AlN(10-10), with one OH on each top Al and one H on each top N, Cl atom (no bond to the surface; accepting an H bond from N, accepting 2 H bonds from O) of reacted SiCl4 (split into Cl3Si (on O) and Cl (with no bond to the surface)), coverage 1.08 per nm²; PBEsol ΔSCF on r2SCAN+rVV10 geometries (remark: not checked against measurements; the surface is metastable, as it has a lower form; other products may be lower); Cl 2p3/2 XPS chemical shift referenced to the Cl atom bonded to Si in the free SiCl4 molecule -4.36 eV
bare RuAl(110), Cl atom (bonded to W) of intact adsorbed WCl5, coverage 1.00 per nm²; PBEsol ΔSCF on r2SCAN+rVV10 geometries (remark: not checked against measurements; at best metastable, as a reacted form is lower; a charge-transfer final state, so the main line may lie higher); chemical shift of the chlorine 2p3/2 binding energy relative to chlorine bonded to hydrogen in HCl vapour, corrected by adding the work function of the adsorbate-free surface -5.06 eV
clean Rh(111) surface, Cl atom (in Cl3Si; bonded to Si, and to Rh of the surface; one of 2 alike) of reacted SiCl4 (split into Cl3Si (on Rh) and Cl (on Rh)), adsorption density 1.01 nm⁻²; RPBE ΔSCF on r2SCAN+rVV10 geometries (remark: not checked against measurements; other products may be lower); chemical shift of the chlorine 2p3/2 binding energy relative to chlorine bonded to silicon in SiCl4 vapour, corrected by adding the work function of the adsorbate-free surface -2.56 eV
Mo(110), with half a layer of O in threefold hollows (2×1), Cl atom (bonded to 3 Mo of the surface) of adsorbed atomic Cl, coverage 0.89 per nm²; PBEsol ΔSCF on r2SCAN+rVV10 geometries (remark: not checked against measurements); chemical shift of the chlorine 2p3/2 binding energy relative to chlorine bonded to hydrogen in HCl vapour, corrected by adding the work function of the adsorbate-free surface -3.23 eV
bare Si0.5Ge0.5(100) in the p(2×2) buckled-dimer reconstruction, Cl atom (bonded to Si of the surface) of reacted SiMe3Cl (split into C3H9Si (on Ge) and Cl (on Si)), adsorption density 0.82 nm⁻²; HSE06 ΔSCF on r2SCAN+rVV10 geometries (remark: not checked against measurements; one random arrangement of the alloy; other products may be lower); Cl 2p3/2 binding energy shift relative to Cl bonded to Si in gas-phase trimethylchlorosilane -1.47 eV
amorphous SiO2 with 4.1 OH per nm², Cl atom (in ClHHfO; bonded to Hf; accepting an H bond from O) of the adsorbed product of the step (O)2HfCl2* + H2O → (O)2HfCl(OH)* + HCl (earlier: HfCl4 binds at O-H and loses Cl as HCl, then the grafted group loses Cl as HCl to another O-H), coverage 0.69 per nm²; HSE06 ΔSCF on r2SCAN+rVV10 geometries (remark: not checked against measurements; one small patch, and a learned potential made the glass; the surface is metastable, as it has a lower form; the product may have lower forms); Cl 2p3/2 XPS chemical shift referenced to the Cl atom bonded to Hf in the free HfCl4 molecule -1.07 eV
bare W(110), Cl atom (in ClSi; bonded to Si) of reacted Si2Cl6 (split into ClSi (on W), Cl2Si (on W) and 3 × Cl (on W)), coverage 0.88 per nm²; r2SCAN ΔSCF on r2SCAN+rVV10 geometries (remark: not checked against measurements; other products may be lower); chemical shift of the chlorine 2p3/2 binding energy relative to chlorine bonded to silicon in Si2Cl6 vapour, corrected by adding the work function of the adsorbate-free surface -2.53 eV; Cl 2p3/2 binding-energy shift excluding final-state relaxation, relative to Cl bound to Si in gaseous Si2Cl6 and aligned to the vacuum level by adding the adsorbate-free work function -0.29 eV; Cl 2p3/2 final-state shift (screening part only) vs. Si-bonded Cl in Si2Cl6(g), after adding the adsorbate-free surface work function -2.24 eV
bare monoclinic HfO2(-111), Cl atom (bonded to Zr, and to 2 Hf of the surface) of intact adsorbed ZrCl4, coverage 0.76 per nm²; HSE06 ΔSCF on r2SCAN+rVV10 geometries (remark: not checked against measurements; partly dissociated, with a bond stretched by over 18%); Cl 2p3/2 XPS chemical shift referenced to the Cl atom bonded to Zr in the free ZrCl4 molecule -2.26 eV
clean NiAl(110), Cl atom (bonded to Al and Ni of the surface) of reacted PCl3 (split into P (on Al and Ni) and 3 × Cl (on Al and Ni)), adsorption density 1.08 nm⁻²; RPBE ΔSCF on r2SCAN+rVV10 geometries (remark: not checked against measurements; other products may be lower); chemical shift of the chlorine 2p3/2 binding energy relative to chlorine bonded to phosphorus in PCl3 vapour, corrected by adding the work function of the adsorbate-free surface -3.18 eV
clean Co(0001) surface, Cl atom (in BCl; bonded to B) of reacted BCl3 (split into BCl (on Co) and 2 × Cl (on Co)), adsorption density 1.19 nm⁻²; RPBE ΔSCF on r2SCAN+rVV10 geometries (remark: not checked against measurements; other products may be lower); chemical shift of the chlorine 2p3/2 binding energy relative to chlorine bonded to boron in BCl3 vapour, corrected by adding the work function of the adsorbate-free surface -2.91 eV
clean Ru(0001) surface, Cl atom (bonded to Si, and to Ru of the surface) of intact adsorbed SiMe3Cl, adsorption density 0.99 nm⁻²; RPBE ΔSCF on r2SCAN+rVV10 geometries (remark: not checked against measurements; at best metastable, as a reacted form is lower); core-level Cl 2p3/2 binding-energy shift (relative to Cl bonded to Si in gaseous SiMe3Cl, after adding the adsorbate-free surface's work function) -0.66 eV
bare TiN(100), Cl atom (bonded to Zr, and to Ti of the surface; one of 4 alike) of intact adsorbed ZrCl4, coverage 0.86 per nm²; RPBE ΔSCF on r2SCAN+rVV10 geometries (remark: not checked against measurements); chemical shift of the chlorine 2p3/2 binding energy relative to chlorine bonded to zirconium in ZrCl4 vapour, corrected by adding the work function of the adsorbate-free surface -3.88 eV
adsorbate-free Si(100) with buckled Si-Si dimers in a p(2×2) arrangement, Cl atom (in Cl2Sn; bonded to Sn, and to Si of the surface; one of 2 alike) of reacted SnCl4 (split into Cl2Sn (on Si) and 2 × Cl (on Si)), adsorption density 0.85 nm⁻²; r2SCAN ΔSCF on r2SCAN+rVV10 geometries (remark: not checked against measurements; other products may be lower); Cl 2p3/2 XPS chemical shift referenced to the Cl atom bonded to Sn in the free SnCl4 molecule -2.01 eV; initial-state component of the Cl 2p3/2 binding energy shift with respect to Cl bound to Sn in gaseous SnCl4 0.21 eV; core-hole screening part of the Cl 2p3/2 CLS relative to Cl bonded to Sn in an isolated SnCl4 molecule -2.22 eV
bare CoSi2(111), ending in a Si-Co-Si trilayer, Cl atom (in Cl3Zr; bonded to Zr, and to Si of the surface; one of 2 alike) of reacted ZrCl4 (split into Cl3Zr (on Co and Si) and Cl (on Co and Si)), coverage 0.91 per nm²; RPBE ΔSCF on r2SCAN+rVV10 geometries (remark: not checked against measurements; other products may be lower); chemical shift of the chlorine 2p3/2 binding energy relative to chlorine bonded to zirconium in ZrCl4 vapour, corrected by adding the work function of the adsorbate-free surface -2.07 eV
bare monoclinic ZrO2(-111), Cl atom (bonded to O of the surface) of reacted Cl2 (split into Cl (on O) and Cl (on Zr)), coverage 0.75 per nm²; r2SCAN ΔSCF on r2SCAN+rVV10 geometries (remark: not checked against measurements; other products may be lower; less sure, as electrons probably drifted into a level that the hole pulls down); ΔBE(Cl 2p3/2) vs. Cl bonded to Cl in Cl2(g) -2.26 eV; core-hole relaxation part of ΔEB(Cl 2p3/2) w.r.t. Cl bound to a neighbouring Cl in gas-phase Cl2 -1.98 eV
Ir(111), with a quarter layer of O in fcc hollows (2×2), Cl atom (bonded to Ir of the surface) of reacted SiMe3Cl (split into C3H9Si (on O) and Cl (on Ir)), coverage 0.98 per nm²; r2SCAN ΔSCF on r2SCAN+rVV10 geometries (remark: not checked against measurements; other products may be lower); core-level Cl 2p3/2 binding-energy shift (relative to Cl bonded to Si in gaseous SiMe3Cl, after adding the adsorbate-free surface's work function) -2.58 eV; initial-state part of the Cl 2p3/2 shift (relative to Cl bonded to Si in gaseous SiMe3Cl, after adding the adsorbate-free surface's work function) 0.62 eV; final-state (screening) part of the Cl 2p3/2 shift (relative to Cl bonded to Si in gaseous SiMe3Cl, after adding the adsorbate-free surface's work function) -3.20 eV
bare (010) surface of NiSi (space group Pnma, b < a and b < c), Cl atom (in Cl4W; bonded to W, and to Ni of the surface; one of 2 alike) of reacted WCl6 (split into Cl4W (on Ni and Si) and 2 × Cl (on Si)), adsorption density 0.89 nm⁻²; RPBE ΔSCF on r2SCAN+rVV10 geometries (remark: not checked against measurements; the thin slab distorts; the surface is metastable, as it has a lower form; other products may be lower); chemical shift of the chlorine 2p3/2 binding energy relative to chlorine bonded to tungsten in WCl6 vapour, corrected by adding the work function of the adsorbate-free surface -2.58 eV
bare α-Al2O3(0001), Cl atom (bonded to Mo, and to Al of the surface; one of 2 alike) of intact adsorbed MoOCl4, coverage 0.73 per nm²; PBEsol ΔSCF on r2SCAN+rVV10 geometries (remark: not checked against measurements; partly dissociated, with a bond stretched by over 18%; a bond of the surface opens); Cl 2p3/2 XPS chemical shift referenced to the Cl atom bonded to Mo in the free MoOCl4 molecule -1.39 eV
clean Cu(111) surface, Cl atom (bonded to 3 Cu of the surface; one of 2 alike) of reacted SOCl2 (split into OS (on Cu) and 2 × Cl (on Cu)), adsorption density 1.14 nm⁻²; RPBE ΔSCF on r2SCAN+rVV10 geometries (remark: not checked against measurements; other products may be lower); chemical shift of the chlorine 2p3/2 binding energy relative to chlorine bonded to sulfur in SOCl2 vapour, corrected by adding the work function of the adsorbate-free surface -3.39 eV
amorphous Si3N4 bearing 4.3 NH2 groups and 4.3 NH groups per square nanometer, Cl atom (bonded to 3 F, and to N of the surface) of intact adsorbed ClF3, adsorption density 0.86 nm⁻²; PBEsol ΔSCF on r2SCAN+rVV10 geometries (remark: not checked against measurements; one small patch, and a learned potential made the glass; the surface is metastable, as it has a lower form; at best metastable, as a reacted form is lower; less sure, as electrons probably drifted into a level that the hole pulls down); Cl 2p3/2 chemical shift referenced to the chlorine atom bonded to 3 F in the free ClF3 molecule -5.69 eV
pristine surface of amorphous InGaZnO4, Cl atom (bonded to In) of intact adsorbed InCl3, adsorption density 0.86 nm⁻²; PBEsol ΔSCF on r2SCAN+rVV10 geometries (remark: not checked against measurements; one small patch, and a learned potential made the glass); Cl 2p3/2 XPS chemical shift referenced to the Cl atom bonded to In in the free InCl3 molecule -1.81 eV
clean (001) face of TiSi2 in the C54 structure, Cl atom (bonded to Si, and to Ti of the surface; Cl-Si 2.45 Å, Cl-surface Ti 2.42 Å; one of 2 alike) of intact adsorbed Si2Cl6, adsorption density 0.64 nm⁻²; r2SCAN ΔSCF on r2SCAN+rVV10 geometries (remark: not checked against measurements; the thin slab distorts; the surface is metastable, as it has a lower form; partly dissociated, with a bond stretched by over 18%; at best metastable, as a reacted form is lower; a bond of the surface opens); chemical shift of the chlorine 2p3/2 binding energy relative to chlorine bonded to silicon in Si2Cl6 vapour, corrected by adding the work function of the adsorbate-free surface -3.80 eV; Cl 2p3/2 binding-energy shift excluding final-state relaxation, relative to Cl bound to Si in gaseous Si2Cl6 and aligned to the vacuum level by adding the adsorbate-free work function -1.07 eV; Cl 2p3/2 final-state shift (screening part only) vs. Si-bonded Cl in Si2Cl6(g), after adding the adsorbate-free surface work function -2.73 eV